Mg2Ir5SiB2 (space group P4/mbm), hole carriers by HSE06+SOC -> Seebeck coefficient (1e+21 cm⁻³ doping, 600 K) 4 μV/K